Simulation summary

compound, space group, case, theory, remark, result
the gas-phase dissociative ionization e⁻ + ScH2(OH) → ScH(OH) + H⁺ + 2 e⁻, -, -, CCSD(T)//ωB97X-D3(BJ), not checked against measurements, minimum energy thermochemically required for the reaction at 0 K 16.78 eV
GaP (gallium phosphide), P63mc, "(11-20) inversion domain boundary with the IDB* structure, spacing between periodic images d = 29 Å", HSE06 on r2SCAN geometries, not checked against measurements, calculated band gap of the perfect crystal 2.176 eV